Computed values

Within HSE06, S on Si's site next to interstitial H in diamond cubic Si in Fd-3m (in its lowest form at each charge) (remark: a charge isn't stable at this strain) is found to have an ε(+1/0) − E_VBM at -2% (001) biaxial strain, lowest-energy orientation of 0.928 eV, an ε(+1/0) − E_VBM at +2% (001) biaxial strain, lowest-energy orientation of 0.870 eV and a defect level E(+1/0) − Ev in the most stable orientation, uniaxially stressed along [110] to +1% strain of 1.077 eV.